Experiment gives KCl (Fm-3m) a surface energy of 0.11 J/m² (298 K). The (110) surface of B2 KCl (space group Pm-3m) (16.3 Å film) was studied in r2SCAN (remark: doubtful: it includes the strain energy of another functional's geometry), where its surface energy γ equals 0.24 J/m².